With r²SCAN, we obtain for BaSm2Mn2Sb4 [I-42d] a spin polarisation of a current along its best direction of 0.00 %, a largest altermagnetic splitting of 0.00 eV, a mean altermagnetic splitting of 0.000 eV and a lead of the best altermagnetic order over the best other of -4.7 meV per magnetic atom.